- Y3ScRu4 (P4/mmm): r²SCAN unscreened plasma energy of free electrons 6.47 eV, least unscreened plasma energy over polarisations 5.70 eV, lowest plasmon 10.91 eV, sunlight absorbed by an opaque piece 40 %, daylight through a 10 nm film 37 %, width of hyperbolic range 0.00 eV
- Y6PtTe3S2 (C2/m): r2SCAN+rVV10 unscreened plasma energy of free electrons 1.91 eV, least unscreened plasma energy over polarisations 1.77 eV, lowest plasmon 15.95 eV, sunlight absorbed by an opaque piece 60 %, daylight through a 10 nm film 55 %, width of hyperbolic range 0.00 eV
- Rh5MnTi4 (P4/mmm, No. 123): r²SCAN unscreened plasma energy of free electrons 4.30 eV, least unscreened plasma energy over polarisations 2.26 eV, lowest plasmon 10.68 eV, sunlight absorbed by an opaque piece 45 %, daylight through a 10 nm film 25 %, width of hyperbolic range 0.00 eV
- Y4NiAg3 (P4/mmm): r²SCAN unscreened plasma energy of free electrons 5.08 eV, lowest plasmon 11.62 eV, plasmonic quality −ε1/ε2 at 633 nm 0.44, sunlight absorbed by an opaque piece 39 %, daylight through a 10 nm film 50 %, width of hyperbolic range 0.00 eV
- Ba3Ga3Si2 (Cmcm): r²SCAN unscreened plasma energy of free electrons 2.16 eV, least unscreened plasma energy over polarisations 1.29 eV, lowest plasmon 10.96 eV, sunlight absorbed by an opaque piece 54 %, daylight through a 10 nm film 31 %, width of hyperbolic range 0.23 eV
- AlAu5Sc4 (P4/mmm, No. 123): r²SCAN unscreened plasma energy of free electrons 5.01 eV, least unscreened plasma energy over polarisations 4.28 eV, lowest plasmon 12.14 eV, plasmonic quality −ε1/ε2 at 633 nm 0.64, sunlight absorbed by an opaque piece 38 %, daylight through a 10 nm film 43 %
- Mn3Co3Ga2 (Pmmm): r²SCAN unscreened plasma energy of free electrons 4.09 eV, least unscreened plasma energy over polarisations 3.81 eV, lowest plasmon 17.35 eV, plasmonic quality −ε1/ε2 at 633 nm 0.09, sunlight absorbed by an opaque piece 40 %, daylight through a 10 nm film 24 %
- Cr2Mo3V7 (I4/mmm, No. 139): r²SCAN unscreened plasma energy of free electrons 5.09 eV, least unscreened plasma energy over polarisations 3.75 eV, lowest plasmon 10.84 eV, sunlight absorbed by an opaque piece 36 %, daylight through a 10 nm film 15 %, width of hyperbolic range 0.00 eV
- Au2PtSr2 (C2/m, No. 12): r²SCAN unscreened plasma energy of free electrons 3.34 eV, least unscreened plasma energy over polarisations 2.89 eV, lowest plasmon 7.46 eV, sunlight absorbed by an opaque piece 53 %, daylight through a 10 nm film 38 %, width of hyperbolic range 0.00 eV
- NiSc3 (Pnma, No. 62): r²SCAN unscreened plasma energy of free electrons 1.97 eV, least unscreened plasma energy over polarisations 1.73 eV, lowest plasmon 13.19 eV, plasmonic quality −ε1/ε2 at 633 nm 0.03, sunlight absorbed by an opaque piece 46 %, daylight through a 10 nm film 26 %
- SnZnMg14 (Amm2, No. 38): r²SCAN unscreened plasma energy of free electrons 5.56 eV, least unscreened plasma energy over polarisations 5.42 eV, lowest plasmon 11.36 eV, plasmonic quality −ε1/ε2 at 633 nm 2.4, sunlight absorbed by an opaque piece 12 %, daylight through a 10 nm film 20 %
- AlPt4Mg2La (R-3m, No. 166): r²SCAN unscreened plasma energy of free electrons 4.38 eV, least unscreened plasma energy over polarisations 3.59 eV, lowest plasmon 13.23 eV, plasmonic quality −ε1/ε2 at 633 nm 0.73, sunlight absorbed by an opaque piece 33 %, daylight through a 10 nm film 26 %